{"compound": "a-InGaZnO4", "system": "O atom (bonded to 2 In and 1 Ga; 3.34 Å from the defect) at interstitial H (charge +1; as a hydroxyl; nearest metals Ga at 2.5 Å, In at 2.7 Å, In at 2.8 Å, Ga at 3.1 Å and In at 3.1 Å)", "method": "HSE06 on r²SCAN geometries", "remark": "such values missed their lab check; a learned potential made the glass", "¹⁷O quadrupole coupling constant (C_Q) [MHz]": 5.64}